Simulation summary

| Crystal | Symmetry | Case | Theory | Distance from Ti to its nearest atom (in the bulk, charge 0) [Å] | Löwdin charge of Ti (in the bulk, charge 0) [e] | Relaxation volume (in the bulk, charge 0) [Å³] |
|---|---|---|---|---|---|---|
| cubic Si (silicon) | Fd-3m | substitutional Ti on the Si site at a perfect screw dislocation, Burgers vector 1/2⟨110⟩, line along ⟨110⟩, core structure: glide set, reconstructed with a double period, one defect per 15.4 Å of line | DFT-r2SCAN | 2.50 | 0.92 | 9.2 |